Crystal & Space group & Functional & Shear modulus [GPa] & Young's modulus (Y) [GPa] & Negative ratio of transverse to axial strain & ρ [g/cm^3] & Inverse volume compressibility [GPa] & Universal anisotropy index (5G_V/G_R + K_V/K_R − 6) \\
\hline
GdSn3 & Pm-3m, #221 & DFT-r2SCAN & 20.1 & 54.4 & 0.35 & 8.19 & 62.1 & 1.3 \\
CrMnRh4Ga2 & P4/mmm, #123 & DFT-r2SCAN & 90.2 & 236 & 0.31 & 10 & 204 & 0.72 \\